First-principles data

## VO2 (space group I4/m), at 15 GPa
LDA results
magnetization M: 0.33 μ_B/atom

## GdPd2P2 (space group I4/mmm, #139), cell parameters taken from CaPd2P2
PBE results
magnetization M: 1.38 μ_B/atom

## VWS2Se2 (space group P3m1)
r2SCAN+rVV10 results
magnetization M: 0.16 μ_B/atom

## MnNi2Ge (space group Fm-3m, #225), cell parameters taken from MnNi2Sb
r2SCAN results
magnetization M: 1.19 μ_B/atom

## spinel nickel germanate, (001) biaxial strain, ε = +0.75%
mBJ results
magnetization M: 0.57 μ_B/atom

## fcc nickel
PBEsol results
magnetization M: 0.58 μ_B/atom
measured: saturation moment per atom 0.616 μB (near 0 K)

## RuCoNi (space group P3m1, #156)
r2SCAN results
magnetization M: 1.01 μ_B/atom

## Zr2WVO8 (space group Cmmm, #65)
WC results
magnetization M: 0.25 μ_B/atom